First-principles data

At the DFT-r2SCAN level, Si-terminated fluorite CoSi2(111) with one adsorbed Si atom per cell (cut with its top layer 0.77 Å above the next (Co) layer, 147 Å² surface cell) shows an average Co–Si bond length between deposited atoms and the substrate of 2.54 Å and an avg. Si-Si bond length (added atom to substrate) of 2.45 Å.